First-principles data

Crystal, Symmetry, Case, Theory, Remark, Surface energy [J/m2]
Ag2HgSiSeS3, Cm, (110) surface, DFT (r2SCAN), -, 0.3
monoclinic Ag2MgSiS4, Pc, (032) face, DFT (r2SCAN), perhaps lowered by a distortion, 0.4